DFT results

Pt7AlGe2 (I4/mmm), point defect Sn_Ge, site fraction 1/6 | MACE-MPA-0 (machine-learned potential) | substitutional energy 0.39 eV
Rh3Sn7 (Im-3m) | HSE06 | DOS within ~0.4 eV of E_F 0.290 states/eV per atom